We ran r²SCAN on P substituting for O (site 2 of 3) in Al4CO4 (Cmc21) (1 in 16) and found that its unit-cell edge length a is 5.760 Å, its b-axis length is 8.558 Å, its unit-cell parameter c is 9.219 Å, its mean dopant–neighbour distance over the 3 closest atoms is 2.289 Å and its volume change per atom is 1.947 %.
When CsRbCd2Sb2 (P-3m1, #164) is calculated with r²SCAN, the unit-cell edge length a is 4.861 Å and the unit-cell parameter c is 11.48 Å.
When the Cr_Mo defect (next to 12 Al) in TiMo2Al8 (Cm, #8) (1 out of 10) is calculated with r²SCAN, the unit-cell edge length a is 9.224 Å, the b-axis length is 3.706 Å, the unit-cell parameter c is 9.926 Å, the mean dopant–neighbour distance over the 12 closest atoms is 2.754 Å and the volume change per atom is -0.454 %.
We ran r²SCAN on the Mn_Co defect in MgY2CoC (P4/mmm, #123) (1 out of 6) and found that its unit-cell edge length a is 5.075 Å, its unit-cell parameter c is 3.667 Å, its mean dopant–neighbour distance over the 2 closest atoms is 1.842 Å and its volume change per atom is 0.185 %.
We ran r²SCAN on the Ca_Sn defect in Ti2Sn (P63/mmc, #194) (1 out of 12) and found that its unit-cell edge length a is 4.750 Å, its unit-cell parameter c is 5.659 Å, its mean dopant–neighbour distance over the 11 closest atoms is 3.040 Å and its volume change per atom is 1.573 %.
We ran HSE06 on InAl4P3As2 (Imm2, #44) and found that its unit-cell edge length a is 3.983 Å, its b-axis length is 19.91 Å, its unit-cell parameter c is 5.638 Å, its mass density is 3.458 g/cm³, its avg. NN distance rNN is 2.398 Å and its average distance d_avg from Al to the 4 nearest atoms is 2.416 Å.
We ran r²SCAN on Au substituting for Ni in NiGa5 (I4/mcm) (1 in 4) and found that its unit-cell edge length a is 6.339 Å, its unit-cell parameter c is 9.760 Å, its mean dopant–neighbour distance over the 10 closest atoms is 2.709 Å and its volume change per atom is 3.883 %.
We ran r2SCAN+D3(BJ) on Cu2SnCl6 (R3, #146) and found that its unit-cell edge length a is 6.355 Å and its unit-cell parameter c is 17.65 Å.
When LaCN2F (P21/m, #11) is calculated with HSE06, the unit-cell edge length a is 5.414 Å, the b-axis length is 3.968 Å, the unit-cell parameter c is 6.474 Å, the mass density is 4.867 g/cm³, the avg. NN distance rNN is 1.697 Å and the conventional-cell β is 103.8 degrees.
We ran HSE06 on SrFeO2Cl (C2/m) (remark: not the ground state) and found that its unit-cell edge length a is 10.09 Å, its b-axis length is 3.923 Å, its unit-cell parameter c is 9.423 Å, its mass density is 3.859 g/cm³, its avg. NN distance rNN is 2.226 Å and its conventional-cell β is 103.2 degrees.
When Mn substituting for Co (site 3 of 3) in Co5CuAl6 (Cmmm) (20% Mn) is calculated with PBEsol, the unit-cell edge length a is 3.997 Å, the b-axis length is 11.99 Å, the unit-cell parameter c is 5.808 Å, the mean dopant–neighbour distance over the 8 closest atoms is 2.479 Å and the volume change per atom is 0.738 %.
When the Ge_As defect (site 3 of 5) in InAl2B2As5 (R3m, #160) (1 out of 15) is calculated with r²SCAN, the unit-cell edge length a is 3.798 Å, the unit-cell parameter c is 48.46 Å, the average nearest-neighbor distance at the doped site is 2.045 Å and the volume change per atom is -0.307 %.
We ran r²SCAN on Pd6AgBi (P4/mmm, #123) and found that its unit-cell edge length a is 5.646 Å and its unit-cell parameter c is 4.093 Å.
We ran r²SCAN on the Pb_W defect in MnP-type WP (1 out of 16) and found that its unit-cell edge length a is 5.832 Å, its b-axis length is 3.302 Å, its unit-cell parameter c is 6.237 Å, its mean dopant–neighbour distance over the 6 closest atoms is 2.699 Å and its volume change per atom is 3.271 %.
When the Mn_V defect in TiVMo2N4 (P3m1, #156) (1 out of 4) is calculated with r²SCAN, the unit-cell edge length a is 2.835 Å, the unit-cell parameter c is 10.98 Å, the mean dopant–neighbour distance over the 6 closest atoms is 2.080 Å and the volume change per atom is -0.279 %.
When Co4CdSi3 (R3, #146) is calculated with PBEsol, the unit-cell edge length a is 6.304 Å, the unit-cell parameter c is 8.197 Å, the mass density is 7.636 g/cm³, the avg. NN distance rNN is 2.314 Å and the average distance d_avg from Cd to the 13 nearest atoms is 2.653 Å.
When Sc18Ni6PtAu11 (P31m, #157) is calculated with r²SCAN, the unit-cell edge length a is 8.085 Å and the unit-cell parameter c is 11.55 Å.
When In2Ga3N5 (Cm, #8) is calculated with r²SCAN, the unit-cell edge length a is 5.753 Å, the b-axis length is 3.322 Å and the unit-cell parameter c is 13.82 Å.
We ran r²SCAN on Br substituting for S in a sheet of YSI (1 in 12) and found that its unit-cell edge length a is 4.190 Å, its b-axis length is 5.405 Å, its thickness between the outermost atoms is 6.650 Å, its mean dopant–neighbour distance over the 4 closest atoms is 2.964 Å and its change in the in-plane area per atom is 1.058 %.
We ran r²SCAN on the P_S defect in Pd3S (Cmcm, #63) (25% P substitution) and found that its unit-cell edge length a is 7.326 Å, its b-axis length is 5.363 Å, its unit-cell parameter c is 6.413 Å, its mean dopant–neighbour distance over the 6 closest atoms is 2.312 Å and its volume change per atom is -0.206 %.
We ran r²SCAN on the Hg_Zn defect in Sr4Zn2AlSi5 (P-6m2, #187) (1 out of 6) (remark: doubtful: the cells may differ in a second way, such as a distortion that only some of them made, so their differences needn't come from the stated change) and found that its unit-cell edge length a is 4.228 Å and its unit-cell parameter c is 18.74 Å.
We ran r²SCAN on the Ag_Ir defect in TaIrSi (Pnma, #62) (25% Ag substitution) and found that its unit-cell edge length a is 6.416 Å, its b-axis length is 3.787 Å, its unit-cell parameter c is 7.374 Å, its mean dopant–neighbour distance over the 4 closest atoms is 2.489 Å and its volume change per atom is 1.765 %.
We ran r²SCAN on the Ga_Al defect in beta-AgAlO2 (1 out of 8) and found that its unit-cell edge length a is 5.408 Å, its b-axis length is 6.988 Å, its unit-cell parameter c is 5.434 Å, its mean dopant–neighbour distance over the 4 closest atoms is 1.835 Å and its volume change per atom is 0.821 %.
When the Fe_Ga defect in TlSe-type InGaTe2 (I4/mcm, #140) (1 out of 8) is calculated with r²SCAN, the unit-cell edge length a is 8.526 Å, the unit-cell parameter c is 6.766 Å and the volume change per atom is -0.702 %.